Calculated properties

crystal, symmetry, case, lab value, functional, remark, E_surf [J m⁻²]
ordered SrHf₀.₅Ti₀.₅O₃, I4/m, "(100) surface, film 8.4 angstroms in thickness", -, DFT (PBEsol), -, 1.22
gamma-CuTi-type TiAg, -, "(110) surface, film 8.1 angstroms in thickness", -, WC, doubtful: it includes the strain energy of another functional's geometry, 1.83
platinum diarsenide (PtAs₂), P3̄m1, "(101̄1) surface, film 13.1 angstroms in thickness", -, DFT (PBE), -, 0.47
TaIrSi, Pnma, "(010) surface, 5.7 Å film", -, r2SCAN meta-GGA, doubtful: it includes the strain energy of another functional's geometry, 2.99
Ta-Re compound TaRe₂, I4/mmm, "(110) surface, film 6.7 angstroms in thickness", -, DFT (PBE), doubtful: it includes the strain energy of another functional's geometry, 2.82
wurtzite cadmium selenide, -, "(101̄0) surface, film 11.2 angstroms in thickness", -, SevenNet-l3i5 (machine-learned potential), -, 0.24
aluminum gallium oxide AlGaO₃, R3c, "(112̄0) surface, film 9.8 angstroms in thickness", -, WC, doubtful: it includes the strain energy of another functional's geometry, 1.90
FeB-type hafnium monosilicide, -, "(100) surface, film 10.3 angstroms in thickness", -, SevenNet-l3i5 (machine-learned potential), -, 2.24
In2Ga3PAs4, R3m, "(11-20) surface, 6.1 Å film", -, r2SCAN meta-GGA, -, 0.69
rubidium lithium hydride RbLi₂H₃, P3̄m1, "(112̄0) surface, film 6.7 angstroms in thickness", -, DFT (PBE), "doubtful: the cells may differ in a second way, such as a distortion that only some of them made, so their differences needn't come from the stated change", -0.17
Ni-Cu-Al compound NiCuAl₂, Cm, "(010) surface, film 8.7 angstroms in thickness", -, BLYP, doubtful: it includes the strain energy of another functional's geometry, 1.23
low quartz (silica), -, "(101̄0) surface, film 11.4 angstroms in thickness", "surface energy = 1.03 J/m² (quartz, single crystal, (10-10) face, fracture surface energy, may include dissipation, double cantilever beam cleavage)", revPBE+D3(BJ), doubtful: it includes the strain energy of another functional's geometry, 2.65
In₃P₂As, P3m1, "(112̄0) surface, film 6.3 angstroms in thickness", -, DFT-LDA, -, 0.76
Ta-Mo compound TaMo₄, R3̄m, "(0001) surface, film 9.1 angstroms in thickness", -, EAM (force field), -, 2.65
c-boron arsenide, -, "(110) surface, film 15.2 angstroms in thickness", -, PET-MAD-S 1.6 (machine-learned potential), -, 1.60
Rh-Co compound RhCo, P6₃/mmc, "(101̄0) surface, film 4.5 angstroms in thickness", -, DFT (PBEsol), -, 2.38
Rh-Al compound Rh₃Al, P6₃/mmc, "(0001) surface, film 8.6 angstroms in thickness", -, BLYP, doubtful: it includes the strain energy of another functional's geometry, 1.23
ordered Hf₀.₅Ti₀.₅Si, P2₁/m, "(010) surface, film 3.7 angstroms in thickness", -, PET-OMAD-S (machine-learned potential), -, 2.10
Ru-Ir compound RuIr, Pmmn, "(001) surface, film 14.2 angstroms in thickness", -, MACE-MPA-0 (machine-learned potential), -, 3.54
Mo-Re compound MoRe, R3̄m, "(101̄0) surface, film 4.8 angstroms in thickness", -, PET-OMat-S (machine-learned potential), -, 2.72
ordered In₀.₄Ga₀.₆As, R3m, "(112̄0) surface, film 4.1 angstroms in thickness", -, PET-OMAD-S (machine-learned potential), -, 0.49
Mn, Fm-3m, "(111) surface, 14.2 Å film", -, DFT (PBEsol), doubtful: it includes the strain energy of another functional's geometry, 2.92
palladium nickel silicide PdNiSi₂, P2₁/m, "(001) surface, film 17.5 angstroms in thickness", -, MACE-MPA-0 (machine-learned potential), -, 1.56
VOTe, Cmmm, "(100) surface, film 6.4 angstroms in thickness", -, DFT (PBE), -, 0.09
chalcopyrite copper aluminum disulfide, -, "(110) surface, film 7.6 angstroms in thickness", -, MACE-MPA-0 (machine-learned potential), -, 0.51
Ti₂CO, R3̄m, "(101̄0) surface, film 3.5 angstroms in thickness", -, MACE-MPA-0 (machine-learned potential), -, 2.30
lithium oxide (Li₂O), Fm3̄m, "(111) surface, film 7.9 angstroms in thickness", -, DFT (PBE), doubtful: it includes the strain energy of another functional's geometry, 0.51
ordered GeS₀.₅Te₀.₅, Cm, "(010) surface, film 6.0 angstroms in thickness", -, CHGNet 0.3.0 (machine-learned potential), -, 0.14
BeGeAs₂, R3m, "(112̄0) surface, film 7.7 angstroms in thickness", -, DFT (PBEsol), doubtful: it includes the strain energy of another functional's geometry, 0.90
3C-aluminum nitride, -, "(110) surface, film 6.2 angstroms in thickness", -, PBE+D3, doubtful: it includes the strain energy of another functional's geometry, 2.58
orthorhombic strontium zirconate, Pnma, "(001) surface, film 5.8 angstroms in thickness", -, r2SCAN meta-GGA, -, 1.22
TaNbN2, P-3m1, "(10-10) surface, 10.0 Å film", -, vdW-DF-cx, doubtful: it includes the strain energy of another functional's geometry, 2.61